| compound | space group | case | theory | result |
|---|---|---|---|---|
| Cu$_{4}$SiP$_{8}$ | I4$_{1}$/a | - | HSE06 | net magnetic moment μ 0.00 μB/atom |
| thortveitite-type In2Ge2O7 | C2/m | - | r²SCAN | formation energy -1.84 eV/atom |
| CsKHgCl$_{4}$ | Ama2 | - | HSE06 | theoretical lowest direct bandgap 4.47 eV |
| Ba2OSe | R-3m | - | HSE06 | theoretical lowest direct bandgap 2.93 eV |
| SrTiF$_{6}$ | Fm$\bar{3}$m | element: K | the filling of voids (a learned potential's choice of filling) | inserted K per f.u. 1 |
| Na$_{2}$ZnS$_{2}$ | Ibam | - | r²SCAN | D$_{calc}$ 2.79 g cm⁻³; energy above the lowest-energy combination of other phases 10 meV/atom; cohesive energy E$_{c}$ 3.08 eV/atom |
| BaSrCrRuO$_{6}$ | F$\bar{4}$3m | - | r²SCAN | theoretical lowest direct bandgap 0.96 eV |
| KB2PO6 | P1 | - | HSE06 | theoretical E$_{gap}$ 8.37 eV |